Calculated properties

compound  case  theory  remark  in-plane 2D electric polarization [pC/m]  V(top vacuum) − V(bottom vacuum) [V]  metal-ion effective charge averaged over its polar off-centering [e]
monolayer of SnS-type PbGeTe2 whose upper sublayer holds Ge and Te and whose lower sublayer holds Pb and Te  initialized with a polar distortion and relaxed  HSE06 on r²SCAN+rVV10 geometries  not checked against measurements; another form is lower than the polar one  272  -0.708  5.2